Calculated properties

Q: What does PBEsol give for trigonal Mg2Zn2SSe3 (P3m1, no. 156) (+1% equibiaxial strain in (0001), other strain components zero)?
A: The E(ε) − E(0) is 1.730 meV atom⁻¹ and the mean in-plane normal stress in the tension-positive convention is 1.287 GPa.

Q: What does PET-OMAD-S (machine-learned potential) give for a 2D slab of Al6Se5S (+2% in-plane biaxial strain)?
A: The E(ε) − E(0) is 6.212 meV atom⁻¹ and the mean in-plane stress (σxx + σyy)/2 (negative in compression) is 1.601 N/m.

Q: What does rev-vdW-DF2 give for cubic perovskite strontium stannate (-1% [001] uniaxial strain)?
A: The E(ε) − E(0) is 1.073 meV atom⁻¹ and the stress along the uniaxial loading direction (positive for tension) is -2.485 GPa.

Q: What does PET-OMat-S (machine-learned potential) give for monoclinic Ti4Si3Ge (P2/m, no. 10) (biaxially strained by -1.2% in the (001) plane)?
A: The E(ε) − E(0) is 2.258 meV atom⁻¹ and the mean in-plane normal stress in the tension-positive convention is -2.029 GPa.

Q: What does SCAN give for hexagonal strontium digallide (P6/mmm, no. 191) (-4.5% [1-100] uniaxial strain) (remark: doubtful)?
A: The E(ε) − E(0) is 21.62 meV atom⁻¹.

Q: What does MEAM (force field) give for 6H-SiC (P63mc) (+4.5% biaxial strain in the (0001) plane, other dimensions held)?
A: The E(ε) − E(0) is 72.69 meV atom⁻¹ and the mean in-plane normal stress in the tension-positive convention is 22.72 GPa.

Q: What does PET-OMat-S+D3(BJ) (machine-learned potential) give for monoclinic lanthanum lutetium tantalum oxide (LaLuTa2O8) (C2, no. 5) (biaxially strained by +2% in the (001) plane)?
A: The E(ε) − E(0) is 6.413 meV atom⁻¹ and the mean in-plane normal stress in the tension-positive convention is 3.747 GPa.

Task: estimate the PET-OMAD-S (machine-learned potential) result for tetragonal potassium tantalum oxide (K3TaO8) (I-42m, no. 121) (biaxially strained by -0.8% in the (001) plane).
Answer: E(ε) − E(0) 0.575 meV atom⁻¹ and mean in-plane normal stress in the tension-positive convention -0.765 GPa

Task: estimate the SevenNet-0+D3(BJ) (machine-learned potential) result for trigonal WSSe (P-3m1, no. 164) (+2% [11-20] uniaxial strain).
Answer: E(ε) − E(0) 2.620 meV atom⁻¹ and stress along the uniaxial loading direction (positive for tension) 2.254 GPa

Q: What does PET-OMat-S (machine-learned potential) give for monoclinic In8As5Sb3 (Pm, no. 6) (biaxially strained by +1.5% in the (100) plane)?
A: The E(ε) − E(0) is 3.743 meV atom⁻¹ and the mean in-plane normal stress in the tension-positive convention is 1.241 GPa.

Task: estimate the SevenNet-0 (machine-learned potential) result for TaNb3C2N2 (C2/m) (+4.5% biaxial strain in the (100) plane, other dimensions held).
Answer: E(ε) − E(0) 77.97 meV atom⁻¹ and mean in-plane normal stress in the tension-positive convention 22.38 GPa

Q: What does SevenNet-0 (machine-learned potential) give for trigonal indium yttrium scandium nitride (In4YSc3N8) (P3m1, no. 156) (biaxially strained by -3% in the (11-20) plane)?
A: The E(ε) − E(0) is 11.78 meV atom⁻¹ and the mean in-plane normal stress in the tension-positive convention is -3.696 GPa.

Q: What does PW91 give for Ca2NH (P-3m1) (+1.5% shear strain between [11-20] and [1-100])?
A: The E(ε) − E(0) is 0.534 meV atom⁻¹ and the tangential stress is 0.697 GPa.

Task: estimate the rigid-ion Morse (force field) result for monoclinic magnesium metasilicate (Cm, no. 8) (biaxially strained by -1.5% in the (100) plane).
Answer: E(ε) − E(0) 2.556 meV atom⁻¹ and mean in-plane normal stress in the tension-positive convention -2.743 GPa

Task: estimate the MACE-MPA-0 (machine-learned potential) result for trigonal tantalum niobium carbide (TaNb2C3) (P-3m1, no. 164) (biaxially strained by +1.6% in the (0001) plane).
Answer: E(ε) − E(0) 10.15 meV atom⁻¹ and mean in-plane normal stress in the tension-positive convention 8.773 GPa

Q: What does PBEsol give for orthorhombic Ge5Si (Imm2, no. 44) (biaxially strained by -0.75% in the (001) plane)?
A: The E(ε) − E(0) is 1.074 meV atom⁻¹ and the mean in-plane normal stress in the tension-positive convention is -1.041 GPa.